Relaxed structures from a DFT study of these cases:
- C on Si's site with added F near the interface of nitrided SiO2 on the polar faces of 4H-SiC
- C on Si's site near the interface of nitrided SiO2 on the polar faces of 4H-SiC

They can include metastable forms and reference structures, such as a clean host or a free molecule. Learned potentials proposed many of the starting structures, and made any amorphous part.

A periodic cell (C84FH3N13O62Si121, charge +1), relaxed in r2SCAN:
284
Lattice="11.0972 0 0 -0.4268 11.089 0 -0.4669 -0.38 26.8402" pbc="T T T"
C 7.963 0.726 0.554
C 2 2.083 0.722
C 3.259 7.311 0.703
C 0.184 7.978 0.679
C 10.103 2.965 0.798
C 6.316 6.534 0.759
N 4.977 1.4 0.934
C 1.187 5.083 0.868
N 8.352 8.814 0.895
N 5.382 9.59 0.875
N 10.52 11.001 0.907
N 7.058 3.629 0.968
N 4.16 4.306 0.982
N 9.221 5.851 1.002
N 2.424 10.276 0.955
Si 9.704 1.164 1.312
Si 5.002 7.874 1.277
Si 1.967 8.578 1.335
Si 10.025 9.318 1.295
Si 7.081 10.034 1.256
Si 1.551 0.351 1.366
Si 6.651 1.926 1.352
Si 3.728 2.61 1.365
Si 0.735 3.357 1.426
Si 8.74 4.161 1.413
Si 5.808 4.796 1.438
Si 2.914 5.537 1.43
Si -0.186 6.283 1.449
Si 8.023 7.102 1.4
Si 4.115 10.78 1.364
C 9.661 1.165 3.226
C 4.968 7.793 3.2
C 1.966 8.526 3.243
C 10.107 9.275 3.22
C 7.107 10.054 3.191
C 1.555 0.408 3.264
C 6.677 1.882 3.256
C 3.68 2.61 3.27
C 0.709 3.367 3.305
C 8.783 4.117 3.28
C 5.816 4.843 3.312
C 2.85 5.585 3.304
C -0.149 6.332 3.299
C 7.952 7.085 3.278
C 4.12 10.753 3.257
Si 8.816 10.517 3.848
Si 6.255 0.161 3.879
Si 3.267 0.886 3.894
Si 0.279 1.63 3.896
Si 8.377 2.382 3.885
Si 5.384 3.105 3.918
Si 2.426 3.849 3.916
Si 10.489 4.615 3.873
Si 7.513 5.358 3.912
Si 4.551 6.084 3.905
Si 1.56 6.813 3.903
Si 9.66 7.578 3.898
Si 6.673 8.323 3.856
Si 3.689 9.025 3.864
Si 0.703 9.775 3.893
C 10.45 4.661 5.732
C 6.265 0.152 5.786
C 3.29 0.871 5.791
C 0.294 1.65 5.814
C 8.382 2.384 5.786
C 5.369 3.096 5.835
C 2.404 3.845 5.822
C 7.492 5.36 5.796
C 4.541 6.078 5.796
C 1.555 6.813 5.8
C 9.654 7.594 5.79
C 6.67 8.309 5.769
C 3.697 9.013 5.777
C 0.724 9.788 5.819
C 8.824 10.518 5.759
Si 0.627 3.447 6.278
Si 9.673 1.145 6.394
Si 6.68 1.872 6.417
Si 8.76 4.132 6.38
Si 5.795 4.834 6.429
Si 2.844 5.578 6.413
Si -0.174 6.364 6.387
Si 7.947 7.081 6.41
Si 4.977 7.792 6.416
Si 1.998 8.53 6.425
Si 10.107 9.308 6.419
Si 7.123 10.018 6.403
Si 4.146 10.724 6.416
Si 1.616 0.423 6.458
Si 3.656 2.567 6.457
C 0.359 3.701 8.101
C 9.706 1.152 8.274
C 6.701 1.861 8.31
C 8.683 4.163 8.258
C 5.754 4.793 8.322
C 2.846 5.539 8.296
C -0.191 6.393 8.27
C 7.954 7.075 8.308
C 4.991 7.762 8.312
C 2.017 8.486 8.325
C 10.151 9.336 8.317
C 7.149 10.002 8.302
C 4.193 10.677 8.322
C 1.799 0.416 8.419
C 3.6 2.433 8.415
F 1.045 2.484 8.53
Si 9.899 2.93 8.836
Si 8.006 0.627 8.939
Si 7.052 3.604 8.941
Si 1.11 5.228 8.881
Si 9.225 5.845 8.925
Si 8.433 8.799 8.945
Si -0.046 -0.036 8.976
Si 5.052 1.286 8.978
Si 4.067 4.269 8.998
Si 6.249 6.53 8.95
Si 3.3 7.252 8.965
Si 0.288 8.068 8.955
Si 5.464 9.463 8.955
Si 2.526 10.146 9
C 2.474 1.665 9.099
C 2.199 1.94 10.585
C 10.117 2.832 10.666
C 1.187 5.083 10.722
C 8.029 0.615 10.834
C 7.154 3.577 10.831
C 9.286 5.794 10.823
C 6.296 6.521 10.844
C 8.446 8.767 10.838
C -0.067 -0.105 10.862
C 5.06 1.316 10.857
C 4.165 4.296 10.883
C 3.309 7.233 10.869
C 0.308 8.003 10.862
C 5.457 9.451 10.857
C 2.486 10.163 10.895
Si 0.803 3.274 11.043
Si 9.745 1.135 11.432
Si 8.891 4.056 11.425
Si 8.011 7.035 11.442
Si 1.648 0.326 11.507
Si 6.751 1.848 11.461
Si 3.783 2.556 11.47
Si 5.891 4.802 11.494
Si 2.866 5.513 11.5
Si -0.104 6.256 11.481
Si 5.015 7.723 11.509
Si 2.019 8.448 11.512
Si 10.148 9.263 11.49
Si 7.157 9.98 11.471
Si 4.193 10.68 11.499
C 0.827 3.24 12.78
C 9.767 1.149 13.326
C 6.731 1.857 13.325
C 8.947 4.02 13.333
C 8.031 7.032 13.303
C 3.735 2.564 13.366
C 5.941 4.802 13.401
C 2.856 5.467 13.426
C -0.089 6.214 13.425
C 5.003 7.691 13.427
C 2.003 8.443 13.389
C 10.149 9.284 13.394
C 7.15 9.984 13.356
C 4.184 10.674 13.38
C 1.645 0.375 13.485
Si -0.315 4.332 13.821
Si 0.408 1.794 13.859
Si 8.454 2.335 13.932
Si 2.262 3.692 13.854
Si 7.706 5.302 13.925
Si 6.3 0.134 13.974
Si 3.381 0.848 14.024
Si 5.469 3.098 14.004
Si 9.71 7.55 13.963
Si 6.735 8.235 13.987
Si 3.72 8.946 13.954
Si 8.844 10.531 13.957
Si 4.585 5.932 14.064
Si 1.599 6.693 14.099
Si 0.755 9.703 14.084
C 0.773 3.269 15.117
O 7.996 5.412 15.536
H 6.746 8.227 15.467
O 3.677 0.943 15.645
O 8.44 2.181 15.57
O 3.517 8.909 15.573
O 8.599 10.733 15.589
N 6.346 0.397 15.711
O 4.569 5.655 15.699
N 9.539 7.742 15.671
N 5.404 3.083 15.759
N 0.765 9.4 15.828
N 1.66 6.763 15.873
Si 7.97 0.749 16.214
H 0.732 3.267 16.204
Si 5.093 1.445 16.317
Si 2.16 8.406 16.313
Si 9.024 6.282 16.439
Si 5.033 4.477 16.744
O 10.397 5.407 16.7
Si -0.599 8.75 16.711
Si 0.64 6.225 17.197
O 6.144 5.163 17.713
O 0.053 7.656 17.729
O 7.958 0.873 17.789
O 3.93 3.912 17.829
O 8.254 6.741 17.75
O 2.611 8.395 17.838
O 9.775 9.661 17.835
O 4.934 1.508 17.929
Si 6.897 6.341 18.526
O 1.18 5.634 18.627
O 5.989 7.676 18.678
O 0.297 0.622 18.822
Si 4.008 2.577 18.765
O 2.529 1.967 18.963
Si 10.024 10.447 19.226
Si 7.641 0.379 19.291
O 6.042 10.34 19.315
Si 2.489 8.837 19.375
O 2.095 10.404 19.382
Si 1.735 0.72 19.573
Si 5.56 8.832 19.736
O 9.016 -0.266 19.8
O 7.447 5.807 19.938
Si 0.695 6.363 20.04
O 3.972 8.758 19.998
O 10.153 6.211 20.125
O 1.448 7.821 20.104
O 7.428 1.727 20.153
O 4.627 2.815 20.227
O -0.366 9.788 20.567
Si 8.813 5.52 20.762
O 8.933 3.893 20.879
O 6.256 8.448 21.136
O 1.42 0.85 21.172
Si 7.924 2.71 21.356
O 1.2 5.641 21.404
Si 5.125 2.623 21.752
Si 0.208 10.662 21.834
O 6.549 3.383 21.913
O 5.422 1.076 22.154
O 8.565 6.146 22.223
O 7.58 10.444 22.173
O 8.658 1.845 22.517
Si 6.599 9.213 22.502
O 10.521 0.035 22.774
O 3.982 3.132 22.762
O 1.257 9.9 22.81
Si 8.97 0.333 23.012
Si 1.291 5.785 23.006
O 5.288 9.805 23.234
Si 5.265 0.234 23.527
Si 7.716 6.621 23.491
O 2.344 6.927 23.453
O 7.327 8.176 23.46
O 1.822 4.379 23.571
O 6.38 5.72 23.668
O -0.105 6.14 23.732
O 3.707 0.229 23.879
Si 3.18 3.668 24.048
Si 2.023 10.363 24.168
O 8.625 0.025 24.584
O 4.575 7.329 24.726
O 6.129 0.86 24.772
O 4.19 4.688 24.796
Si 5.285 5.872 24.835
O 8.619 6.543 24.811
Si 2.977 7.533 24.801
O 2.555 9.067 24.953
O 1.491 0.141 25.134
O 2.642 2.539 25.08
Si 10.113 6.069 25.087
O -0.071 2.172 25.21
O 8.248 2.385 25.35
Si 7.587 0.878 25.507
O 9.971 4.487 25.466
Si 1.407 1.665 25.678
Si 9.716 2.929 25.813
O 2.498 6.711 26.131
O -0.308 7.174 26.112
O 6.121 5.867 26.217
H 0.772 4.701 26.618

A periodic cell (C84FH3N13O62Si121, charge +1), relaxed in r2SCAN:
284
Lattice="11.0972 0 0 -0.4268 11.089 0 -0.4669 -0.38 26.8402" pbc="T T T"
C 7.964 0.727 0.551
C 2.002 2.084 0.721
C 3.261 7.311 0.702
C 0.185 7.978 0.681
C 10.105 2.966 0.799
C 6.318 6.535 0.758
N 4.979 1.401 0.932
C 1.189 5.084 0.87
N 8.354 8.814 0.894
N 5.384 9.59 0.872
N 10.522 11.001 0.904
N 7.062 3.63 0.971
N 4.163 4.307 0.982
N 9.224 5.852 1.004
N 2.426 10.276 0.952
Si 9.706 1.165 1.309
Si 5.004 7.875 1.275
Si 1.968 8.578 1.335
Si 10.027 9.319 1.294
Si 7.082 10.035 1.253
Si 1.554 0.352 1.362
Si 6.655 1.927 1.351
Si 3.731 2.611 1.364
Si 0.738 3.358 1.427
Si 8.744 4.162 1.416
Si 5.811 4.797 1.438
Si 2.916 5.538 1.431
Si 8.024 7.103 1.399
Si 4.117 10.781 1.362
Si -0.185 6.282 1.453
C 9.662 1.165 3.221
C 4.969 7.793 3.199
C 1.966 8.528 3.243
C 10.108 9.277 3.218
C 7.108 10.055 3.188
C 1.558 0.408 3.259
C 6.68 1.883 3.255
C 3.684 2.611 3.268
C 0.713 3.367 3.306
C 8.79 4.118 3.286
C 5.819 4.844 3.312
C 2.851 5.585 3.305
C -0.149 6.33 3.306
C 7.952 7.086 3.277
C 4.122 10.754 3.255
Si 8.815 10.518 3.844
Si 6.257 0.162 3.878
Si 3.269 0.887 3.891
Si 0.28 1.629 3.887
Si 8.38 2.383 3.884
Si 5.388 3.106 3.917
Si 2.431 3.847 3.917
Si 10.496 4.611 3.887
Si 7.516 5.359 3.913
Si 4.553 6.085 3.905
Si 1.561 6.814 3.904
Si 9.659 7.58 3.897
Si 6.673 8.324 3.854
Si 3.69 9.026 3.862
Si 0.704 9.778 3.891
C 6.265 0.154 5.784
C 3.292 0.873 5.788
C 0.293 1.643 5.8
C 8.387 2.385 5.784
C 5.377 3.096 5.834
C 2.416 3.84 5.824
C 10.466 4.651 5.755
C 7.496 5.362 5.797
C 4.542 6.079 5.795
C 1.555 6.818 5.8
C 9.651 7.601 5.786
C 6.667 8.311 5.767
C 3.696 9.015 5.775
C 0.723 9.795 5.819
C 8.82 10.52 5.755
Si 0.652 3.419 6.294
Si 1.613 0.436 6.447
Si 9.674 1.145 6.388
Si 6.686 1.872 6.416
Si 8.765 4.132 6.382
Si 5.797 4.836 6.428
Si 2.842 5.58 6.412
Si -0.177 6.375 6.386
Si 7.945 7.085 6.409
Si 4.975 7.794 6.413
Si 1.996 8.538 6.422
Si 10.105 9.316 6.418
Si 7.12 10.02 6.402
Si 4.146 10.726 6.414
Si 3.668 2.564 6.463
C 0.346 3.723 8.091
C 9.71 1.157 8.269
C 6.714 1.862 8.308
C 8.692 4.167 8.257
C 5.751 4.795 8.32
C 2.826 5.544 8.292
C -0.217 6.46 8.263
C 7.945 7.083 8.306
C 4.983 7.764 8.309
C 2.007 8.514 8.323
C 10.144 9.367 8.316
C 7.143 10.007 8.3
C 4.186 10.684 8.32
C 1.757 0.496 8.411
C 3.626 2.414 8.419
Si 9.909 2.925 8.829
Si 8.01 0.63 8.94
F 1.278 2.942 8.878
Si 7.057 3.607 8.939
Si 1.063 5.298 8.853
Si 9.218 5.859 8.923
Si 6.242 6.532 8.948
Si 8.428 8.807 8.945
Si -0.056 -0.013 8.985
Si 5.068 1.287 8.979
Si 4.06 4.265 8.996
Si 3.291 7.262 8.963
Si 0.276 8.107 8.957
Si 5.456 9.464 8.954
Si 2.513 10.178 8.998
C 2.491 1.638 9.113
C 2.24 1.885 10.618
C 10.126 2.829 10.66
C 1.173 5.082 10.697
C 8.038 0.613 10.833
C 7.158 3.576 10.828
C 9.284 5.796 10.819
C 6.293 6.519 10.841
C 8.446 8.767 10.837
C -0.062 -0.105 10.867
C 5.078 1.31 10.858
C 4.161 4.289 10.88
C 3.307 7.23 10.864
C 0.305 8.009 10.861
C 5.457 9.449 10.855
C 2.488 10.154 10.891
Si 0.823 3.259 11.028
Si 9.751 1.136 11.434
Si 8.898 4.054 11.418
Si 8.009 7.034 11.439
Si 1.657 0.31 11.523
Si 6.762 1.846 11.462
Si 3.799 2.543 11.477
Si 5.89 4.799 11.49
Si 2.857 5.507 11.485
Si -0.105 6.256 11.474
Si 5.013 7.72 11.505
Si 2.019 8.443 11.508
Si 10.147 9.264 11.492
Si 7.158 9.979 11.47
Si 4.197 10.679 11.498
C 0.834 3.239 12.77
C 9.771 1.149 13.326
C 6.737 1.856 13.325
C 8.95 4.02 13.327
C 8.031 7.031 13.3
C 3.743 2.561 13.371
C 5.943 4.8 13.397
C 2.854 5.465 13.415
C -0.088 6.214 13.418
C 5.003 7.689 13.423
C 2.005 8.441 13.386
C 10.15 9.284 13.395
C 7.152 9.982 13.355
C 4.187 10.672 13.379
C 1.648 0.37 13.493
Si 2.266 3.69 13.846
Si -0.31 4.332 13.811
Si 0.413 1.795 13.854
Si 8.459 2.336 13.931
Si 7.708 5.3 13.92
Si 6.304 0.133 13.973
Si 3.385 0.846 14.028
Si 5.474 3.097 14.005
Si 9.711 7.548 13.96
Si 6.735 8.233 13.984
Si 3.721 8.943 13.952
Si 8.846 10.531 13.957
Si 4.584 5.929 14.056
Si 1.6 6.69 14.094
Si 0.757 9.699 14.087
C 0.776 3.271 15.109
O 7.997 5.408 15.532
H 6.745 8.224 15.464
O 3.682 0.941 15.649
O 8.445 2.183 15.569
O 3.518 8.904 15.571
O 8.602 10.733 15.588
N 6.35 0.397 15.71
O 4.566 5.65 15.691
N 9.541 7.737 15.669
N 5.411 3.082 15.76
N 0.768 9.393 15.829
N 1.66 6.756 15.868
Si 7.974 0.75 16.212
H 0.732 3.27 16.196
Si 5.099 1.445 16.317
Si 2.163 8.398 16.311
Si 9.025 6.278 16.436
Si 5.033 4.477 16.741
O 10.396 5.402 16.699
Si -0.597 8.744 16.711
Si 0.64 6.219 17.194
O 6.14 5.167 17.711
O 8.253 6.739 17.746
O 0.055 7.65 17.728
O 7.961 0.875 17.788
O 3.929 3.91 17.824
O 2.617 8.379 17.835
O 9.779 9.657 17.834
O 4.94 1.509 17.93
Si 6.896 6.343 18.523
O 1.18 5.628 18.625
O 5.99 7.679 18.675
O 0.292 0.623 18.823
Si 4.008 2.576 18.761
O 2.53 1.961 18.954
Si 10.023 10.444 19.225
Si 7.641 0.379 19.288
O 6.039 10.342 19.311
Si 2.49 8.832 19.369
O 2.088 10.397 19.363
Si 1.735 0.715 19.565
Si 5.559 8.835 19.733
O 9.013 -0.274 19.796
O 7.446 5.81 19.936
Si 0.695 6.36 20.038
O 3.971 8.761 19.996
O 10.152 6.21 20.122
O 1.449 7.818 20.101
O 7.429 1.725 20.152
O 4.621 2.815 20.226
O -0.366 9.787 20.567
Si 8.812 5.521 20.759
O 8.93 3.894 20.875
O 6.257 8.453 21.132
O 1.431 0.844 21.166
Si 7.922 2.711 21.353
O 1.198 5.64 21.404
Si 5.122 2.624 21.749
Si 0.211 10.663 21.831
O 6.546 3.384 21.908
O 5.42 1.077 22.153
O 8.566 6.145 22.221
O 7.583 10.447 22.172
O 8.655 1.849 22.517
Si 6.602 9.215 22.499
O 10.524 0.045 22.767
O 3.981 3.134 22.76
O 1.255 9.9 22.812
Si 8.972 0.337 23.01
Si 1.291 5.786 23.005
O 5.29 9.806 23.232
Si 5.266 0.235 23.526
Si 7.717 6.622 23.489
O 2.345 6.927 23.452
O 7.33 8.177 23.456
O 1.821 4.38 23.572
O 6.381 5.722 23.667
O -0.104 6.142 23.733
O 3.709 0.227 23.88
Si 3.18 3.67 24.047
Si 2.023 10.363 24.168
O 8.629 0.028 24.583
O 4.576 7.33 24.727
O 6.132 0.861 24.77
O 4.191 4.689 24.794
Si 5.286 5.873 24.834
O 8.62 6.544 24.809
Si 2.976 7.533 24.8
O 2.554 9.066 24.953
O 1.492 0.142 25.134
O 2.644 2.54 25.079
Si 10.113 6.071 25.087
O -0.07 2.174 25.21
O 8.249 2.387 25.351
Si 7.589 0.879 25.505
O 9.972 4.489 25.466
Si 1.408 1.667 25.677
Si 9.717 2.93 25.813
O 2.498 6.711 26.13
O -0.308 7.173 26.114
O 6.122 5.867 26.215
H 0.772 4.704 26.62

A periodic cell (C84FH3N13O62Si121, charge +1), relaxed in r2SCAN:
284
Lattice="11.0972 0 0 -0.4268 11.089 0 -0.4669 -0.38 26.8402" pbc="T T T"
C 7.961 0.729 0.553
C 1.999 2.086 0.722
C 3.259 7.313 0.704
C 0.184 7.982 0.677
C 10.102 2.968 0.797
C 6.315 6.537 0.76
N 4.975 1.402 0.937
C 1.187 5.086 0.867
N 8.352 8.816 0.896
N 5.381 9.592 0.877
N 10.519 11.004 0.907
N 7.056 3.63 0.966
N 4.159 4.308 0.984
N 9.221 5.854 1
N 2.424 10.279 0.956
Si 9.703 1.167 1.31
Si 5.002 7.876 1.279
Si 1.967 8.581 1.336
Si 10.025 9.321 1.295
Si 7.08 10.037 1.256
Si 1.551 0.354 1.366
Si 6.65 1.928 1.353
Si 3.726 2.613 1.368
Si 0.735 3.36 1.425
Si 8.738 4.163 1.409
Si 5.808 4.798 1.439
Si 2.914 5.54 1.432
Si -0.186 6.287 1.446
Si 8.022 7.104 1.401
Si 4.114 10.783 1.367
C 9.659 1.167 3.222
C 4.968 7.794 3.202
C 1.966 8.529 3.244
C 10.107 9.278 3.22
C 7.107 10.056 3.192
C 1.554 0.411 3.264
C 6.677 1.884 3.256
C 3.679 2.614 3.274
C 0.707 3.372 3.303
C 8.781 4.118 3.275
C 5.816 4.844 3.313
C 2.849 5.587 3.306
C -0.149 6.338 3.295
C 7.952 7.086 3.279
C 4.12 10.756 3.26
Si 8.816 10.52 3.847
Si 6.255 0.163 3.881
Si 3.266 0.89 3.897
Si 0.275 1.634 3.892
Si 8.377 2.385 3.883
Si 5.384 3.107 3.92
Si 2.424 3.852 3.921
Si 10.485 4.622 3.863
Si 7.514 5.359 3.913
Si 4.551 6.086 3.907
Si 1.56 6.815 3.903
Si 9.66 7.581 3.898
Si 6.673 8.325 3.858
Si 3.689 9.027 3.866
Si 0.703 9.779 3.893
C 10.44 4.675 5.715
C 6.267 0.153 5.788
C 3.291 0.873 5.796
C 0.289 1.659 5.804
C 8.385 2.385 5.786
C 5.373 3.096 5.837
C 2.397 3.846 5.829
C 7.494 5.359 5.799
C 4.543 6.078 5.798
C 1.556 6.815 5.801
C 9.655 7.598 5.79
C 6.671 8.309 5.771
C 3.699 9.014 5.779
C 0.725 9.791 5.819
C 8.825 10.52 5.759
Si 0.606 3.467 6.264
Si 9.678 1.147 6.391
Si 6.685 1.872 6.419
Si 8.765 4.132 6.381
Si 5.799 4.834 6.43
Si 2.844 5.577 6.414
Si -0.174 6.369 6.386
Si 7.95 7.081 6.412
Si 4.979 7.792 6.417
Si 1.999 8.533 6.426
Si 10.109 9.311 6.42
Si 7.125 10.018 6.404
Si 4.148 10.725 6.419
Si 1.613 0.429 6.456
Si 3.662 2.568 6.467
C 0.369 3.7 8.115
F 1.301 2.577 8.218
C 9.728 1.144 8.275
C 6.723 1.856 8.312
C 8.72 4.151 8.262
C 5.772 4.789 8.322
C 2.854 5.532 8.297
C -0.186 6.395 8.271
C 7.961 7.071 8.31
C 4.997 7.758 8.313
C 2.021 8.487 8.328
C 10.156 9.335 8.318
C 7.156 10 8.303
C 4.2 10.674 8.324
C 1.794 0.419 8.426
C 3.65 2.413 8.427
Si 8.021 0.624 8.942
Si 9.937 2.907 8.851
Si 7.076 3.599 8.941
Si 1.117 5.233 8.883
Si 9.233 5.841 8.928
Si 8.439 8.796 8.947
Si -0.038 -0.04 8.981
Si 5.074 1.281 8.98
Si 4.082 4.261 8.996
Si 6.256 6.527 8.951
Si 3.305 7.25 8.966
Si 0.292 8.069 8.957
Si 5.468 9.459 8.956
Si 2.53 10.15 9.001
C 2.472 1.665 9.1
C 2.174 1.957 10.56
C 10.111 2.825 10.681
C 1.187 5.093 10.725
C 8.03 0.613 10.837
C 7.157 3.577 10.832
C 9.288 5.792 10.827
C 6.298 6.521 10.845
C 8.447 8.766 10.84
C -0.071 -0.107 10.866
C 5.058 1.316 10.86
C 4.166 4.3 10.882
C 3.31 7.237 10.87
C 0.309 8.006 10.864
C 5.458 9.451 10.859
C 2.486 10.17 10.896
Si 0.791 3.288 11.038
Si 9.742 1.131 11.442
Si 8.89 4.055 11.43
Si 8.012 7.034 11.444
Si 1.641 0.331 11.503
Si 6.75 1.848 11.464
Si 3.777 2.561 11.46
Si 5.893 4.802 11.494
Si 2.867 5.516 11.5
Si -0.103 6.261 11.485
Si 5.017 7.723 11.509
Si 2.019 8.452 11.513
Si 10.147 9.262 11.493
Si 7.157 9.979 11.473
Si 4.195 10.682 11.501
C 0.829 3.242 12.777
C 9.767 1.148 13.333
C 6.732 1.857 13.327
C 8.947 4.021 13.338
C 8.031 7.032 13.306
C 3.732 2.564 13.359
C 5.942 4.803 13.401
C 2.857 5.469 13.426
C -0.088 6.215 13.427
C 5.003 7.692 13.427
C 2.004 8.445 13.39
C 10.149 9.285 13.397
C 7.15 9.984 13.359
C 4.185 10.675 13.381
C 1.645 0.378 13.481
Si -0.313 4.334 13.82
Si 0.409 1.796 13.857
Si 8.453 2.336 13.936
Si 2.263 3.694 13.85
Si 7.705 5.303 13.928
Si 6.3 0.134 13.975
Si 3.381 0.849 14.02
Si 5.467 3.099 14.001
Si 9.71 7.55 13.966
Si 6.735 8.236 13.989
Si 3.721 8.947 13.955
Si 8.844 10.53 13.962
Si 4.586 5.933 14.063
Si 1.6 6.694 14.1
Si 0.756 9.704 14.084
C 0.775 3.271 15.114
O 7.994 5.414 15.539
H 6.745 8.227 15.469
O 3.674 0.946 15.642
O 8.438 2.182 15.574
O 3.519 8.909 15.574
O 8.596 10.732 15.593
N 6.343 0.398 15.713
O 4.57 5.657 15.698
N 9.539 7.744 15.673
N 5.4 3.084 15.756
N 0.767 9.401 15.828
N 1.66 6.762 15.873
Si 7.967 0.749 16.217
H 0.734 3.268 16.201
Si 5.09 1.447 16.315
Si 2.162 8.405 16.314
Si 9.023 6.285 16.441
Si 5.032 4.479 16.743
O 10.395 5.409 16.702
Si -0.597 8.752 16.712
Si 0.639 6.226 17.197
O 6.142 5.163 17.714
O 0.055 7.657 17.73
O 7.955 0.874 17.792
O 3.927 3.914 17.827
O 8.249 6.745 17.752
O 2.614 8.389 17.838
O 9.78 9.665 17.835
O 4.931 1.51 17.927
Si 6.894 6.343 18.527
O 1.179 5.634 18.627
O 5.982 7.676 18.68
O 0.288 0.63 18.83
Si 4.004 2.579 18.763
O 2.525 1.967 18.959
Si 10.021 10.449 19.229
Si 7.637 0.378 19.293
O 6.035 10.341 19.313
Si 2.486 8.837 19.373
O 2.084 10.403 19.368
Si 1.731 0.721 19.571
Si 5.555 8.834 19.737
O 9.009 -0.275 19.799
O 7.445 5.808 19.939
Si 0.693 6.363 20.041
O 3.967 8.764 20.001
O 10.152 6.21 20.125
O 1.445 7.823 20.103
O 7.427 1.724 20.155
O 4.622 2.815 20.226
O -0.367 9.791 20.569
Si 8.811 5.521 20.762
O 8.93 3.894 20.878
O 6.253 8.452 21.136
O 1.428 0.847 21.172
Si 7.92 2.711 21.356
O 1.2 5.642 21.405
Si 5.12 2.625 21.75
Si 0.209 10.665 21.836
O 6.545 3.385 21.91
O 5.419 1.078 22.154
O 8.564 6.147 22.223
O 7.58 10.446 22.174
O 8.653 1.848 22.52
Si 6.599 9.215 22.502
O 10.521 0.045 22.772
O 3.978 3.135 22.761
O 1.253 9.901 22.814
Si 8.969 0.337 23.013
Si 1.29 5.787 23.007
O 5.288 9.807 23.234
Si 5.264 0.236 23.528
Si 7.715 6.622 23.491
O 2.342 6.93 23.454
O 7.326 8.177 23.459
O 1.82 4.382 23.574
O 6.379 5.721 23.669
O -0.107 6.143 23.73
O 3.706 0.229 23.881
Si 3.178 3.671 24.048
Si 2.022 10.364 24.171
O 8.625 0.027 24.586
O 4.575 7.331 24.725
O 6.129 0.864 24.771
O 4.19 4.689 24.796
Si 5.284 5.874 24.836
O 8.618 6.545 24.811
Si 2.976 7.535 24.802
O 2.554 9.068 24.956
O 1.49 0.143 25.137
O 2.642 2.541 25.08
Si 10.112 6.072 25.086
O -0.071 2.175 25.21
O 8.247 2.388 25.35
Si 7.586 0.881 25.507
O 9.971 4.49 25.464
Si 1.407 1.668 25.679
Si 9.716 2.931 25.812
O 2.499 6.712 26.132
O -0.307 7.178 26.109
O 6.12 5.87 26.218
H 0.774 4.705 26.617
